Calculated properties

Task: estimate the r²SCAN+rVV10 result for Tl3MgCl5 (space group No. 140).
Answer: field gradient Vzz (Mg) -0.46 ×10²¹ V/m², field gradient's asymmetry (Mg) 0.00, quadrupole coupling size (Mg) 2.23 MHz and highest NQR line (Mg) 0.668 MHz

Q: What does r2SCAN give for Y2RuRhGa (space group No. 44)?
A: The plasma frequency is 3.76 eV, the rms Fermi velocity is 4.60 ×10⁵ m/s, the resistivity times mean free path is 16.9 ×10⁻¹⁶ Ω m², the lowest plasma frequency is 3.11 eV, the highest plasma frequency is 4.76 eV and the resistivity times mean free path along best axis is 10.9 ×10⁻¹⁶ Ω m².

Q: What does r2SCAN give for ZrCuIn (space group No. 186)?
A: The interband ε2 (3 eV) is 11 and the interband ε2 (5 eV) is 12.

Task: estimate the r2SCAN result for ScInWO6 (space group P-31c).
Answer: nearest neighbours (W–O) 1.92 Å, nearest neighbours (Sc–O) 2.09 Å and nearest neighbours (In–O) 2.19 Å

Q: What does r²SCAN+U give for Fe2O(BO3) (space group Pmc21)?
A: The electron mass (along a) is 3.3 m_e.

Q: What does r2SCAN give for BaZnIn2Ge (space group No. 44)?
A: The reflectance (450 nm) is 59 %, the reflectance (550 nm) is 60 %, the reflectance (633 nm) is 55 % and the reflectance (650 nm) is 55 %.

Task: estimate the HSE06 result for K3DyAs2S8 (space group No. 15) (remark: 4f levels left out).
Answer: calculated band gap 2.77 eV

Q: What does r²SCAN+rVV10 give for SrBi2O4 (space group C2/m)?
A: The electrons per atom (filled shells, Bi 6s) is 1.6, the band centre from the valence band top (filled shells, Bi 6s) is -8.15 eV, the electrons per atom (filled shells, Bi 6p) is 1.6, the band centre from the valence band top (filled shells, Bi 6p) is -2.93 eV, the electrons per atom (filled shells, O 2p) is 5.1 and the band centre from the valence band top (filled shells, O 2p) is -1.81 eV.

Task: estimate the r2SCAN result for Nd2InGe2 (space group No. 127).
Answer: electrons per atom (filled shells, Ge 4s) 1.3, band centre from the Fermi level (filled shells, Ge 4s) -8.63 eV, electrons per atom (filled shells, Ge 4p) 2.8 and band centre from the Fermi level (filled shells, Ge 4p) -2.68 eV

Task: estimate the r2SCAN result for K3MnO3Se (space group No. 161).
Answer: distance to the next valence band of its spin 0.00 eV

Q: What does r2SCAN give for AgAuGa2S4 (space group No. 82)?
A: The calculated least direct gap with spin-orbit coupling is 0.86 eV.

Q: What does r²SCAN+rVV10 give for Li2Mg(SeO3)2 (space group P-3)?
A: The distance to the next valence band is 0.76 eV.